Simulation summary

half-Heusler GeNiTi (110) (F-43m) (11.9 Å film) was studied in rVV10, where its calculated band gap equals 0.15 eV.